crystal & space group & functional & remark & alloy formation enthalpy from the P4/mbm parent compounds Ti₂Co₂Cu and Nb₂Co₂Cu [meV per atom] \\
\hline
TiNb₃Co₄Cu₂ & Amm2 & GGA-PBEsol & doubtful: the cell and its end members may not have kept one structure & 6.423 \\